First-principles data

r2SCAN run on ordered Sn0.125Si0.875 (No. 215), P_Si center (next to 4 Si), 1 of 28 replaced finished: unit cell dimension a = 5.565 Å, ⟨d⟩ from the doped site to its 4 NNs = 2.357 Å, volumetric strain based on volume per atom = -0.711 %
r2SCAN run on Ba2SrSn3O9 (P-3m1) finished: volume = 13.9 Å3/atom
MACE-MPA-0 (machine-learned potential) run on In9Al2GaAs12 (No. 8) finished: volume = 28.1 Å3/atom
PBEsol run on Mg2Pt3O8 (No. 166) (remark: without LO-TO splitting) finished: ω_max(Γ) = 616 cm^-1
PET-OMAD-S (machine-learned potential) run on ordered Sn0.5GeSi1.5N4 (No. 6) finished: volume = 12.0 Å3/atom
MACE-MPA-0 (machine-learned potential) run on K2PtCl4 (P4/mmm), neutral Cl vacancy, 28-atom cell, from the pure elements finished: ΔEf = 2.63 eV
WC run on hcp Al (remark: doubtful) finished: electronic DOS in a window of about ±0.4 eV centered on the Fermi energy = 0.447 states/eV per atom
PBEsol run on CoAu3 (No. 221) (remark: not the ground state) finished: maximum local spin moment = 1.628 μ_B, ħω_p (directional average) = 6.187 eV, directionally averaged resistivity–mean free path product = 8.448 10⁻¹⁶ Ω m², mixing energy relative to Au and Co in the Fm-3m structure = 242.3 meV/atom
LDA run on BiSb3Te6, neutral V_Te center (site 5 of 6) in a sheet, 20-atom supercell, elemental reference states (remark: doubtful: it includes the strain energy of another functional's geometry) finished: ΔEf = 1.27 eV
PBEsol run on ordered LaTa0.5Nb0.5O4 (No. 3) (remark: doubtful) finished: electron effective mass m* = 2.31 m₀
PBEsol run on rutile MoO2 finished: electronic DOS in a window of about ±0.2 eV centered on the Fermi energy = 0.521 states/eV per atom, near-EF spin polarization = 32.36 %, maximum local spin moment = 1.033 μ_B
PBE+D3(BJ) run on MoReS4 (No. 12), ultrathin sheet, 2-layer-thick film finished: cleaving energy = 0.60 J/m²
PBE run on K2AgSbCl6 (No. 225) finished: calculated band gap = 1.31 eV
LDA run on Au5Sb (R32), Sn substituting for Sb, 1 in 4 (remark: doubtful) finished: electronic DOS in a window of about ±0.4 eV centered on the Fermi energy = 0.285 states/eV per atom
MACE-MPA-0 (machine-learned potential) run on Ni2AlAs (Pmc21) finished: polycrystalline shear modulus in the Voigt-Reuss-Hill approximation = 44.37 GPa, aggregate Young's modulus Y (VRH) = 118.5 GPa
PBE run on PtPdSi2 (Pmn21), (100) surface, 5.3 Å film finished: electronic DOS in a window of about ±0.2 eV centered on the Fermi energy = 0.422 states/eV per atom
PBE run on Ge5Si2C3 (No. 160) finished: electronic DOS in a window of about ±0.2 eV centered on the Fermi energy = 0.184 states/eV per atom
PET-OMat-S+D3(BJ) (machine-learned potential) run on ordered In0.75Ga0.25Se0.75S0.25 (No. 8) finished: volume = 27.3 Å3/atom
r2SCAN+rVV10 run on Zr3S4Se2 (No. 12) finished: hole conductivity effective mass (directional harmonic mean) = 0.578 m₀
HSE06@PBE run on AlSb (F-43m) finished: calculated largest gap near EF = 1.808 eV, calculated HOMO-LUMO gap = 1.808 eV [expt.: band gap 1.6 eV (300 K)]
PET-OMat-S (machine-learned potential) run on CoPtAl2 (P4/mmm), (110) surface, 4.2 Å film finished: surface energy γ = 1.48 J/m²
PBEsol run on cassiterite (SnO2), (100) surface, 9.5-Å-thick slab finished: calculated band gap = 1.59 eV [expt.: SnO2 (P42/mnm): band gap 3.6 eV (n-type)]
PBEsol run on La2O2Se (11-20) (No. 164), 6.1-Å-thick slab finished: surface energy γ = 0.89 J/m²
PBE run on RuFe, (110)-oriented film, around 8 Å in thickness finished: electronic DOS in a window of about ±0.2 eV centered on the Fermi energy = 1.504 states/eV per atom, near-EF spin polarization = -4.46 %, maximum local spin moment = 2.812 μ_B
PET-MAD-S 1.6+D3(BJ) (machine-learned potential) run on Li2AgNbS4 (No. 111) (remark: doubtful: the cell and its end members may not have kept one structure) finished: ΔE_mix vs. P-43m Li3NbS4 and P-43m Ag3NbS4 = -13.66 meV/atom
r2SCAN run on ordered W0.5Mo0.5S0.5Te1.5 (No. 12) finished: hole conductivity effective mass (directional harmonic mean) = 1.441 m₀
PBE+D3(BJ) run on SnSe2 (No. 122) (remark: doubtful: it includes the strain energy of another functional's geometry) finished: ΔHf = -0.26 eV atom⁻¹ [expt.: SnSe2 (P-3m1): formation enthalpy -124.7 kJ/mol (298 K)]
LDA run on ordered Ta0.5Nb0.5 (No. 221) finished: electronic DOS in a window of about ±0.4 eV centered on the Fermi energy = 1.285 states/eV per atom, polycrystalline shear modulus in the Voigt-Reuss-Hill approximation = 49.87 GPa, aggregate Young's modulus Y (VRH) = 138.7 GPa
PET-OMAD-S (machine-learned potential) run on HfZrTaS6 (Cm) (remark: doubtful: it includes the strain energy of another functional's geometry) finished: ΔHf = -1.41 eV atom⁻¹
LAK run on ScInAl2N4 (R-3m), (11-20) surface, 6.2 Å film finished: E_vac − E_CBM = 4.31 eV
PET-OMat-S (machine-learned potential) run on ilmenite-type MgGeO3 (R-3), Ga substituting for Mg, 1 in 8 finished: substitution energy = 3.19 eV
MACE-MPA-0 (machine-learned potential) run on Fe5CoNi4 (P2/m) finished: volume = 11.4 Å3/atom